SnSiC4As8 [No. 215] / r2SCAN meta-GGA / formation energy: 1.6 eV per atom
Pt2BaSi [No. 59], lattice fixed to that of BaCo2Si / optPBE-vdW / computed band gap: 0.0 eV
In8Pt6Si [No. 148] / r²SCAN+rVV10 / formation energy: -0.6 eV per atom
AlWO4 [No. 14] / r2SCAN meta-GGA / density of states within about 0.4 eV of the Fermi level: 0.461 states/eV per atom
tellurium hexafluoride [No. 229], at 6 GPa / HSE06+D3 / volume: 14 Å³ per atom
IFCl2 [No. 2] / HSE06+D3(BJ) (remark: without LO-TO splitting) / highest zone-center phonon frequency: 542 cm⁻¹
Co7Hf [No. 187] / DFT (PBEsol) / lowest optical phonon at the zone centre (negative if imaginary): 87.64 cm⁻¹
ScCo2TaO6 [R3] / DFT (PBEsol) (remark: doubtful: the cells may be in different spin or electronic states, so their differences needn't come from the stated change) / net magnetic moment: 0.2 μB per atom
Au5W [No. 189], (0001) in-plane biaxial strain of +2.4% / vdW-DF / density of states within about 0.2 eV of the Fermi level: 0.644 states/eV per atom / energy relative to the unstrained cell: 13.28 meV/atom / mean in-plane stress, positive in tension: 4.447 GPa
ScCs2Cl5 [No. 123] / HSE06 hybrid DFT / elastic constant C33: 47.84 GPa / elastic constant C44: 4.83 GPa / Poisson's ratio (Hill average): 0.260 / longitudinal speed of sound in a polycrystal: 2.632 km/s / transverse speed of sound in a polycrystal: 1.498 km/s / elastic Debye temperature: 149.2 K
HgClI [P21/m], on the lattice of CdClI / HSE06 hybrid DFT / computed band gap: 2.3 eV
Pb2SnSiSb4 [I-4] / DFT (PBEsol) / volume: 27 Å³ per atom
Al3Mn4Ti2 [No. 164] / PBEsol+SOC / net magnetic moment: 0.3 μB per atom
AgAsF4 [P4/mmm] / HSE06 hybrid DFT / computed smallest direct gap: 3.547 eV / median energy of the optical transitions: 9.056 eV
Mg2ZrTaN4 [Imma], Imma order with 62% unlike pairs / r2SCAN meta-GGA / volume: 11 Å³ per atom
Au3YAs2 [No. 12] / DFT (PBEsol) / density of states within about 0.4 eV of the Fermi level: 0.222 states/eV per atom